First-principles data

Crystal & Space group & System & Theory & Result & observed \\
\hline
NbMgB$_4$ & P6/mmm & spin-orbit: if heavy & r2SCAN & logarithmic average phonon frequency ω$_{log}$ 44.1 meV; clean-limit London penetration depth (r2SCAN, with any spin-orbit correction) 45 nm; coherence length ξ of the defect-free superconductor from r2SCAN, with any correction for spin-orbit interaction 90 nm; r2SCAN pairing gap variation over the Fermi surface, with spin-orbit correction if any 37 %; λ⟨ω²⟩ (r2SCAN, with any SOC correction) 1895 meV² & - \\
ZnHgGeS$_4$ & I-4 & - & r2SCAN & formation energy per atom -0.49 eV atom⁻¹ & - \\
Sc$_2$BiCsO$_6$ & R-3 & - & r2SCAN & theoretical density 4.52 g/cm³; decomposition energy (negative if stable) 65 meV atom⁻¹; crystal binding energy relative to isolated atoms 5.29 eV atom⁻¹ & - \\
boron trioxide & Pbcn & temperature: 300 & Boltzmann equation in r2SCAN & orientationally averaged κ$_{lat}$ at 300 K from r2SCAN 81.9 W/(m·K); smallest eigenvalue of the κ$_L$ tensor at 300 K (r2SCAN-BTE) 79.19 W/(m·K); κ$_L$,max/κ$_L$,min at 300 K (r2SCAN, BTE) 1.06; ⟨Γ/ω⟩ (phonon BTE, r2SCAN, 300 K) 0.40 %; ratio of coherence conductivity κ$_c$ to total lattice thermal conductivity κ$_L$ at 300 K (BTE with the r2SCAN functional) 0.71 % & B2O3 (amorphous): thermal conductivity 0.58 W/(m K) (300 K) \\
Al$_4$LiNa$_{11}$F$_{24}$ & R-3 & - & a symmetry test for piezoelectricity & maximum energy harvesting figure of merit e$_{31}$,f²/ε 0.0 GPa; hydrostatic piezoelectric coefficient d$_h$ 0.0 pC/N; largest shear component of the piezoelectric tensor d$_{ij}$ 0.0 pC/N; maximum thickness-shear electromechanical coupling coefficient k² 0.0 % & - \\
Sn$_2$GeTeSe$_2$ & Pnma & temperature: 300, mass of: Ge, mass: 118.7 & Boltzmann equation in PET-MAD, on a structure that the potential relaxed and DFT didn't, with Ge's mass set to 118.7 & κ$_C$/(κ$_P$ + κ$_C$) at T = 300 K (MLIP-based phonon BTE, mass substitution on one element) 8.81 %; MLP-BTE ratio of four-phonon to total scattering for heat-conducting modes at T = 300 K, with the mass of one atomic species altered 13.9 %; phonon mean free path at 50% cumulative lattice thermal conductivity at 300 K (BTE, machine-learning potential, one element's mass changed) 14.8 nm; κ$_L$ along a at 300 K (MLIP + BTE, one element's mass changed) 0.38 W/(m·K); MLIP-based phonon thermal conductivity in the b direction at 300 K from Boltzmann transport theory with one element's mass artificially altered 3.24 W/(m·K); lattice thermal conductivity along the c axis at 300 K (BTE, machine-learning potential) with the atomic mass of one element changed 1.01 W/(m·K) & - \\
TaSm$_6$O$_{12}$ & R-3 & - & r2SCAN, with PBEsol's ε∞ & max. Gamma-point phonon frequency (incl. LO/TO splitting) 743 cm^-1; largest principal refractive index 3.05 & - \\
BiNb$_9$ & P4/mmm & - & r2SCAN & formation energy per atom 0.05 eV atom⁻¹ & - \\